Q: What does r2SCAN give for the iron germanide Fe3Ge [No. 194]?
A: The mass density is 8.12 g/cm^3, the ΔE vs. competing phases is 11 meV per atom, the crystal binding energy relative to isolated atoms is 4.53 eV atom⁻¹ and the total DOS at the Fermi energy is 0.39 per eV per atom.

Q: What does r2SCAN give for C2 Cr4 Ge1 In1 [No. 194]?
A: The calculated E_gap is 0.00 eV.

Q: What does r2SCAN+U give for Gd2NiMnO6 double perovskite?
A: The bulk elastic modulus is 188 GPa.

Task: estimate the r2SCAN result for the palladium aluminum germanide Pd4Al3Ge [No. 146].
Answer: calculated E_gap 0.00 eV

Task: estimate the r2SCAN+D4 result for BiSb [Pnma].
Answer: modulus of rigidity (G) 13 GPa and elastic modulus 33 GPa

Q: What does r2SCAN give for the tungsten silicide WSi [No. 129]?
A: The mass density is 12.58 g/cm^3, the crystal binding energy relative to isolated atoms is 6.55 eV atom⁻¹ and the total DOS at the Fermi energy is 0.192 per eV per atom.

Q: What does the RPA on the spins' coupling (on r2SCAN+U's orbitals) give for Mn2Fe2O5 [P3m1]?
A: The FM stabilisation energy in the random-phase approximation (RPA) is -259 meV per magnetic atom.

Task: estimate the r2SCAN result for ordered Cd0.4Zn0.6O [No. 123].
Answer: mass density 7.04 g/cm^3, ΔE vs. competing phases 170 meV per atom, crystal binding energy relative to isolated atoms 3.39 eV atom⁻¹ and total DOS at the Fermi energy 0.01 per eV per atom

Task: estimate the r2SCAN result for In2 O6 Te1 [No. 60] (non-spin-polarized).
Answer: formation energy per atom -1.55 eV atom⁻¹

Task: estimate the r2SCAN result for a (011)-oriented surface of Cl1 Li1 O4 [No. 62].
Answer: ionization potential 8.34 eV

Q: What does rev-vdW-DF2 give for La12Cu5AlSi3S28 [P3]?
A: The magnetic moment per atom is 0.00 μB/atom.

Task: estimate the r2SCAN result for the sodium cobalt manganese sulfide NaCoMn2S4 [No. 31].
Answer: formation energy per atom -0.93 eV atom⁻¹